r²SCAN+rVV10 run on PdS2 (001) with a BiOI (001) overlayer finished: W_sep = 0.344 J m⁻², shortest film–substrate distance = 3.67 angstrom, interfacial dipole energy = -0.170 eV
r²SCAN+rVV10 with HSE06 band edges run on K2SiF6 (110)/orthorhombic CsPbBr3 (010) junction finished: ΔEv (K2SiF6 relative to CsPbBr3) = -4.56 eV, ΔEc (K2SiF6 relative to CsPbBr3) = 3.98 eV
r²SCAN+rVV10 with HSE06 band edges run on La2O2S (01-11)/La2O2Se (01-11) junction finished: ΔEv (La2O2S relative to La2O2Se) = -0.800 eV, ΔEc (La2O2S relative to La2O2Se) = 0.0214 eV
r²SCAN+rVV10 run on Ca2 Cd12 F17 Te9 Tl7 in P-4m2 finished: net magnetic moment μ = 0.00 Bohr magnetons per atom
HSE06 + SOC run on In0.3125Ga0.6875As0.4375P0.5625/In0.4375Al0.5625P on GaAs(001) finished: ΔEc (In0.4375Al0.5625P relative to In0.3125Ga0.6875As0.4375P0.5625) = 0.0565 eV, ΔEv (In0.3125Ga0.6875As0.4375P0.5625 relative to In0.4375Al0.5625P) = 0.578 eV, calculated band gap Eg of In0.3125Ga0.6875As0.4375P0.5625 = 1.54 eV, calculated band gap Eg of In0.4375Al0.5625P = 2.18 eV
a dielectric-dependent hybrid + SOC run on CaSnO3/AgNbO3 on NdScO3(001) (remark: this method failed a lab check: barrier for electrons) finished: ΔEc (AgNbO3 relative to CaSnO3) = -0.966 eV
r²SCAN+rVV10 with HSE06 band edges run on CdCl2 (0001)/NaInS2 (10-11) junction finished: ΔEv (CdCl2 relative to NaInS2) = -3.07 eV, ΔEc (CdCl2 relative to NaInS2) = -1.01 eV
r²SCAN with HSE06 band edges run on NiGe deposited on ZnS (110) (remark: this method failed a lab check: a barrier's change between two contacts on one III–V crystal; this method failed a lab check: a barrier's change between two nitrides or other such compounds on Si or Ge) finished: n-type barrier height = 1.66 eV, p-type barrier height = 1.70 eV
a dielectric-dependent hybrid + SOC run on Ca0.5Pb0.5Zr0.5Ge0.5O3/NaSbO3 on Ca0.5Pb0.5Zr0.5Ge0.5O3(001) finished: ΔEv (Ca0.5Pb0.5Zr0.5Ge0.5O3 relative to NaSbO3) = 1.75 eV, calculated band gap Eg of Ca0.5Pb0.5Zr0.5Ge0.5O3 = 4.44 eV, calculated band gap Eg of NaSbO3 = 3.12 eV
r²SCAN+rVV10 run on BaSnF6 (01-12) with a BaNbO3 (110) overlayer (remark: this method failed a lab check: work of separation) finished: W_sep = 2.13 J m⁻²
r²SCAN+rVV10 with HSE06 band edges run on SnS2 (0001)/SeO2 (100) junction finished: ΔEv (SnS2 relative to SeO2) = 1.92 eV, ΔEc (SnS2 relative to SeO2) = -0.817 eV
r²SCAN+rVV10 with HSE06 band edges run on TaIr3 (111)/AlN (11-20) (remark: this method failed a lab check: a barrier's change between two metals on one substrate) finished: n-type barrier height = 3.09 eV, p-type barrier height = 2.55 eV
r²SCAN+rVV10 with HSE06 band edges run on Pt (110)/TlErS2 (0001) (remark: this method failed a lab check: a barrier's change between two metals on one substrate; 4f levels left out) finished: n-type barrier height = 1.66 eV, p-type barrier height = 0.153 eV
r²SCAN+rVV10 run on I4/mmm In(110) on I4/mmm Sr4As2O(001) (remark: this method failed a lab check: work of separation) finished: W_sep = 0.826 J m⁻²
r²SCAN+rVV10 run on monolayer HfSe2 on Pt(111) finished: work per unit area to rigidly separate the interface = 0.938 J m⁻², interlayer distance = 2.50 angstrom, contact work function = 5.85 eV, shift of the vacuum level caused by the 2D overlayer = -0.826 eV
DFT-r2SCAN run on C12 Ge6 Ta9 Ti4 V5 in Cm finished: K0 = 223 GPa
r²SCAN+rVV10 run on BaSiF6 (10-10) with a NaF (100) overlayer finished: W_sep = 0.327 J m⁻², shortest film–substrate distance = 2.20 angstrom, interfacial dipole energy = -1.15 eV
r²SCAN+rVV10 run on Fm-3m K2SiF6(110) on Pnma YF3(010) finished: W_sep = 0.350 J m⁻², shortest film–substrate distance = 2.32 angstrom, interfacial dipole energy = -0.553 eV
r²SCAN+rVV10 with HSE06 band edges run on P-4m2 Ga2AsP(100) [zincblende (110)] on Fd-3m Si(100), fit 3 finished: ΔEv (Ga2AsP relative to Si) = -0.294 eV, ΔEc (Ga2AsP relative to Si) = 0.350 eV
DFT-r2SCAN run on Hf2 N3 Ta4 (101) surface in P42/mnm finished: surface energy γ = 2.43 J m⁻²
r²SCAN+rVV10 run on ZnAs (010) with a La2Zr2O7 (110) overlayer finished: W_sep = 0.636 J m⁻², shortest film–substrate distance = 1.92 angstrom, interfacial dipole energy = -1.29 eV
r²SCAN+rVV10 with HSE06 band edges run on R-3m GaGeTe(0001) on R-3 ScCl3(0001) finished: ΔEv (GaGeTe relative to ScCl3) = 4.17 eV, ΔEc (GaGeTe relative to ScCl3) = -0.178 eV
DFT-r2SCAN run on B4 In1 Ti3 in P-6m2 finished: mass density = 5.58 g/cm3, E_compound − E_competing phases = 7 meV atom⁻¹, cohesive energy = 6.06 eV per atom, electronic DOS g(EF) = 0.26 per eV per atom
r²SCAN+rVV10 run on cubic ZnS (110) with a Nb4O5 (100) overlayer finished: shortest film–substrate distance = 1.90 angstrom, interfacial dipole energy = -0.495 eV
r²SCAN+rVV10 with HSE06 band edges run on TlAgTe (001)/Si (111) junction finished: ΔEv (TlAgTe relative to Si) = 0.0289 eV, ΔEc (TlAgTe relative to Si) = -0.207 eV
r²SCAN+rVV10 with HSE06 band edges run on TiO2 (112) [I41/amd]/TlBr (110) junction, coincidence cell 2 finished: ΔEv (TiO2 relative to TlBr) = -2.13 eV, ΔEc (TiO2 relative to TlBr) = -0.385 eV
r²SCAN+rVV10 run on L12 ZrAl3, partner: Al(001) finished: Wad on Al(001) (r²SCAN+rVV10) = 2.40 J m⁻², wetting ratio with the aluminum (001) surface calculated using r2SCAN with the rVV10 van der Waals correction = 0.98
r²SCAN+rVV10 run on rhombohedral CuAlO2 (01-12) with an Ag3Sn (001) overlayer finished: shortest film–substrate distance = 2.42 angstrom, interfacial dipole energy = 0.407 eV
r²SCAN+rVV10 run on CdTe (110) with an orthorhombic SrZrO3 (001) overlayer finished: W_sep = 0.653 J m⁻², shortest film–substrate distance = 2.20 angstrom, interfacial dipole energy = -0.371 eV
DFT-PBEsol run on Sc6Hg2N in Fm-3m finished: K0 = 90 GPa
DFT-r2SCAN run on B1 Co2 Dy1 Si1 in P4/mmm (remark: 4f levels left out) finished: calculated bandgap energy = 0.00 eV
G0W0 with spin-orbit coupling run on Be1 Ga2 P4 Sn1 in I-4 finished: calculated bandgap energy = 1.89 eV